Simulation summary

Formula  Space group  Case  Method  Remark  Static dielectric constant ε_0
AgBr2Li4N  R-3m  lattice parameters set to NaLi4NBr2 values  DFT-PBEsol  doubtful  13.2